Computed values

rutile SnO2(110) surface was studied in the study of adsorption in HSE06+D4 (starting from r²SCAN+rVV10's structures), where its adsorption energy of CO by HSE06+D4 equals -0.64 eV.

The (100) surface of AgBiP2S6 [P21] (slab: large) was studied in the study of adsorption in HSE06+D4 (starting from r²SCAN+rVV10's structures), where its adsorption energy of CO by HSE06+D4 equals -0.29 eV.